When SrMgNi3Zn (P-6m2) is calculated with r²SCAN, the density is 5.97 g/cm³, the energy above competing phases is 109 meV/atom, the cohesive energy is 3.22 eV/atom and the states at Fermi level is 0.55 per eV per atom. When Cu–Zr alloy (Zr content: 0.09%, crystallite size: 200 nm, grain boundary type: Σ5(100) twist) is calculated with our DFT code (PBE) with saddles, the activation energy of the metal in the covered boundary is 1.07 eV, the solute left in the grains is 0.054 at%, the segregation energy is -0.913 eV and the log10 of the lifetime in hours is 4.22. We ran VASP (PBE) on Tl impurity in Cu at 350 °C and found that its solute-vacancy binding energy is 0.387 eV, its exchange barrier is 0.159 eV, its activation energy of the solute's diffusion is 1.45 eV and its log10 of the solute's D in cm²/s is -13.83. When MoTe2: monolayer MoTe2 with 1 N, 1 O and 1 H added, and 1 Mo removed, structure a62188 is calculated with r²SCAN, the energy from the start is -3.39 eV. We ran our DFT code (PBE, five facets) on ScAl (B2) (Al richness: 0.6) and found that its share of {100} facets is 13.4 %, its mean work function is 3.59 eV, its spread of the work function is 318 meV and its mean surface stress is 1.11 N/m. When La2Ni2As (Cmcm, No. 63) is calculated with r²SCAN+rVV10, the magnetic moment is 0.00 μB per atom. When TlInF6 (R-3, No. 148) is calculated with PBEsol, with faces that PET-OMat relaxed and DFT didn't, the formation energy of a 5 nm particle, from slabs that a learned potential alone relaxed is -2.066 eV per atom. We ran r²SCAN on barium zinc oxide (P3121, No. 152) and found that its magnetic moment is 0.00 μB per atom. When Rb3BiBr6 (R-3) is calculated with r²SCAN+rVV10, the magnetic moment is 0.00 μB per atom. We ran r²SCAN on NaBa2VO5 (Pnma) and found that its calculated band gap is 2.21 eV. When K2PdO2 (Immm, No. 71) is calculated with r²SCAN+rVV10, the density is 4.56 g/cm³, the energy above competing phases is -88 meV/atom and the cohesive energy is 3.63 eV/atom. As measured, it has a density of 4.436 g/cm³ (X-ray density, X-ray diffraction). When holmium tritelluride (Cmcm, No. 63) is calculated with r²SCAN+rVV10, the exfoliation energy is 23.0 meV/Å² and the exfoliation energy without the dispersion term is 6.4 meV/Å². When BaScSi (P4/nmm, No. 129) (spin-paired calculation) is calculated with PBE, the volume is 29.2 Å³ per atom. We ran r²SCAN on UCo2Ge2 (I4/mmm, No. 139) and found that its magnetic moment is 0.06 μB per atom. When the H interstitial (H(i)) in cadmium dibromide (R-3m, No. 166) is calculated with the study of a defect (r²SCAN+rVV10, against HSE06's band edges), the defect's formation energy in mid-gap, under the growth that favours it is 1.56 eV. We ran r²SCAN+rVV10 on the (0001) face of β-hafnium nitride iodide and found that its semilocal ionisation energy is 5.29 eV and its semilocal electron affinity is 4.07 eV. When SrSc4TiRu4 (P4/nmm, No. 129) is calculated with r²SCAN, the volume is 22.0 Å³ per atom. We ran HSE06 on dilithium metasilicate (Cmc21, No. 36) and found that its calculated band gap is 7.17 eV. When CsBi2F7 (P21, No. 4) (spin-paired calculation) is calculated with r²SCAN, the volume is 18.6 Å³ per atom. We ran r²SCAN+rVV10 on the (112) face of La2RuIr (I4/mmm, No. 139) and found that its surface energy is 1.12 J/m². When the (211) surface of YPt (Pm-3m) is calculated with PBE, the work function is 3.12 eV. We ran VASP (PBEsol) on a crystal of MoS2 grown at anion share 0.95 and a temperature of 1100 °C, with niobium doping of 10^20.67 per cm³ (remark: an upper limit) and found that its log10 of the compensating charge per cm³ is 12. When Er2NiSb2 (R3m, No. 160) is calculated with PBEsol (remark: 4f levels left out), the calculated band gap is 0.00 eV. When the (010) surface of VAs (Cmcm) is calculated with r²SCAN, the work function is 5.05 eV. When H in Pd with 8 ppm vacancies at 135 °C and +1.2 GPa is calculated with PBE (remark: positive pressure is hydrostatic tension), the migration barrier is 0.241 eV and the trap's binding energy is 0.146 eV. When MoIrPd (P-3m1) is calculated with r²SCAN, the density is 14.74 g/cm³, the energy above competing phases is 130 meV/atom, the cohesive energy is 5.74 eV/atom and the states at Fermi level is 0.85 per eV per atom. When YVSi (P4/nmm, No. 129) is calculated with r²SCAN, the largest atomic moment is 0.21 μB, the magnetisation is 0.12 T, the size of the spin polarisation at Fermi level is 35 % and the lead of parallel spins over the best other order is 7 meV per magnetic atom. When Si: silicon with 2 B and 1 F added, and 1 Si removed, in charge state −1, structure 238e22 is calculated with our DFT code (PBEsol), the energy from the start is -0.48 eV. When Rb2MgO2 (Ibam, No. 72) is calculated with r²SCAN, the volume is 18.9 Å³ per atom. We ran PBE on the (103) face of SrAu2Ge2 (I4/mmm, No. 139) and found that its surface energy is 0.54 J/m². When Tl2Ba2S3 (I213, No. 199) is calculated with r²SCAN, the volume is 31.4 Å³ per atom. We ran LDA on the He interstitial (He(i)) in Ti3Nb2Sn3 (P63/mcm, No. 193) and found that its binding energy of one added He atom is -1.13 eV, its volume that one added He atom takes up is 4.1 Å³ and its change of the cell's net moment with one He atom added is 0.00 μB.